{"formula": "HfZrMoPt intermetallic", "sg": "F4̄3m, cubic", "xc": "r2SCAN meta-GGA", "average QTAIM atomic volume of Hf [Å3]": 13.7, "average QTAIM atomic volume of Zr [Å3]": 13.3, "average QTAIM atomic volume of Mo [Å3]": 20.6, "average QTAIM atomic volume of Pt [Å3]": 24.5}
{"formula": "Ba₅PdI₄ (barium palladium iodide)", "sg": "C2/m, monoclinic", "xc": "r2SCAN+rVV10", "nearest-neighbour bond length d(Ba–Pd) [Å]": 3.00, "nearest-neighbour bond length d(Ba–I) [Å]": 3.50}
{"formula": "SrScAs", "sg": "P4/nmm", "xc": "r2SCAN+rVV10", "m(Sc) [μ_B]": 0.59, "m(As) [μ_B]": -0.04}
{"formula": "Ce3FeInS7", "sg": "P63", "xc": "r2SCAN meta-GGA", "nearest-neighbour bond length d(In–S) [Å]": 2.41, "nearest-neighbour bond length d(Fe–S) [Å]": 2.51, "nearest-neighbour bond length d(Ce–S) [Å]": 2.85}
{"formula": "CsPbAsBr₆", "sg": "P312, trigonal", "xc": "r2SCAN+rVV10", "m_e* (∥ ab) [mₑ]": 0.89, "electron effective mass m_e* along the c direction [mₑ]": 1.5}
{"formula": "Mg₇Pd intermetallic", "sg": "R3̄m, rhombohedral", "xc": "r2SCAN meta-GGA", "maximum ρλ over the transport axes [×10⁻¹⁶ Ω m²]": 15.1}
{"formula": "HfZrZn intermetallic", "sg": "I4mm, tetragonal", "xc": "r2SCAN meta-GGA", "elastic constant C11 [GPa]": 178, "elastic constant C12 [GPa]": 63.4, "elastic constant C13 [GPa]": 93.5, "elastic constant C33 [GPa]": 149, "elastic constant C44 [GPa]": 98.7, "elastic constant C66 [GPa]": 40.7}
{"formula": "LaBi₃V₄O₁₆ (lanthanum bismuth vanadium oxide)", "sg": "C222, orthorhombic", "xc": "r2SCAN meta-GGA", "number of electrons in occupied 6p states per Bi atom": 1.1, "band center ε_6p − E_VBM of occupied Bi states [eV]": -3.98, "number of electrons in occupied 3d states per V atom": 2.9, "band center ε_3d − E_VBM of occupied V states [eV]": -3.18, "number of electrons in occupied 2p states per O atom": 4.8, "band center ε_2p − E_VBM of occupied O states [eV]": -2.23}